Task: estimate the PBE result for Ag2CuSn (Pmn21).
Answer: density of states N(E) averaged over approximately EF ± 0.2 eV 0.255 states/eV per atom

Q: What does r2SCAN give for GaAlNAs (P3m1)?
A: The density of states N(E) averaged over approximately EF ± 0.2 eV is 0.121 states/eV per atom.

Q: What does r2SCAN give for the (10-10) δ′-niobium(III) nitride surface (12.8 Å thick)?
A: The density of states N(E) averaged over approximately EF ± 0.2 eV is 0.345 states/eV per atom.

Task: estimate the r2SCAN result for the (010) MnP-type palladium monosilicide surface (Pnma, no. 62) (5.2 Å thick).
Answer: density of states N(E) averaged over approximately EF ± 0.2 eV 0.387 states/eV per atom